harmonic transition-state theory on rev-vdW-DF2 gives the reaction MoOF4* + Al* → MoOF3* + AlF* on the Mo(110) surface (remark: this method missed its lab check on barriers) a lg(kf/s⁻¹) at 200 °C, site-normalised, unit coverages of 10.9, a lg(kf/s⁻¹) at 300 °C, site-normalised, unit coverages of 11.2, a lg(kf/s⁻¹) at 400 °C, site-normalised, unit coverages of 11.5 and a base-10 logarithm of the per-site reverse rate constant in s⁻¹ at 300 °C and unit coverages of -1.0.
harmonic transition-state theory on RPBE//rev-vdW-DF2 gives the reaction Ru(tmm)(CO)3* + O* → Ru(tmm)(CO)2* + CO2* on Ru(10-15) (tmm: trimethylenemethane) (remark: the path may rise further; only an estimate, as no saddle converged) a lg(kf/s⁻¹) at 200 °C, site-normalised, unit coverages of -2.0, a lg(kf/s⁻¹) at 300 °C, site-normalised, unit coverages of 0.7, a lg(kf/s⁻¹) at 400 °C, site-normalised, unit coverages of 2.5 and a base-10 logarithm of the per-site reverse rate constant in s⁻¹ at 300 °C and unit coverages of 3.3.
harmonic transition-state theory on RPBE//rev-vdW-DF2 predicts that dissociation of adsorbed CH3N into CH2N* and H* on Al-terminated RuAl(100) has a log10 of the forward rate coefficient in s⁻¹ at 200 °C of 9.1, a log10 of the forward rate coefficient in s⁻¹ at 300 °C of 9.8, a log10 of the forward rate coefficient in s⁻¹ at 400 °C of 10.2 and a base-10 logarithm of the per-site reverse rate constant in s⁻¹ at 300 °C and unit coverages of 9.1.
harmonic transition-state theory on rev-vdW-DF2 gives the reaction Ti(CH3CH(CH3)O)4* → Ti(CH3CH(CH3)O)3(CH3C(CH3)O)* + H* on Si-terminated C49-TiSi2(021) (axes a < c < b) (remark: this method missed its lab check on barriers) a log10 of the forward rate coefficient in s⁻¹ at 200 °C of 1.4, a log10 of the forward rate coefficient in s⁻¹ at 300 °C of 3.4, a log10 of the forward rate coefficient in s⁻¹ at 400 °C of 4.8, a base-10 logarithm of the per-site reverse rate constant in s⁻¹ at 300 °C and unit coverages of -0.8 and a log10 of the probability of reaction per surface impingement from the gas at 300 °C of -2.5.
harmonic transition-state theory on optB88-vdW//rev-vdW-DF2 predicts that the reaction CH2C* → CHC* + H* on Rh(111) precovered with 6.0 CO per nm² (1.01 nm² cell) (remark: the same calculation in rev-vdW-DF2 missed its lab check on clean surfaces' barriers) has a log10 of the forward rate coefficient in s⁻¹ at 200 °C of -0.7, a log10 of the forward rate coefficient in s⁻¹ at 300 °C of 1.7, a log10 of the forward rate coefficient in s⁻¹ at 400 °C of 3.5 and a base-10 logarithm of the per-site reverse rate constant in s⁻¹ at 300 °C and unit coverages of 6.1.
harmonic transition-state theory on optB88-vdW//rev-vdW-DF2 predicts that NH2N* → NH2* + N* on Ir(211) (remark: the same calculation in rev-vdW-DF2 missed its lab check on barriers) has a log10 of the forward rate coefficient in s⁻¹ at 200 °C of 6.7, a log10 of the forward rate coefficient in s⁻¹ at 300 °C of 7.7, a log10 of the forward rate coefficient in s⁻¹ at 400 °C of 8.4 and a base-10 logarithm of the per-site reverse rate constant in s⁻¹ at 300 °C and unit coverages of -5.9.